Computed values

1. cubic Pb4TeSe3 (Pm-3m, no. 221), -1.2% uniaxial deformation along [111]: PBE mean atomic volume 31.7 Å3/atom
2. orthorhombic ZnSiN2 (Pna21, no. 33): PBE+D3 mean atomic volume 10.4 Å3/atom
3. tetragonal AlGa2Sb3 (I-4m2, no. 119): PBEsol mean atomic volume 28.8 Å3/atom
4. hexagonal NbSTe (P63mc, no. 186): PBE+D3(BJ) mean atomic volume 22.2 Å3/atom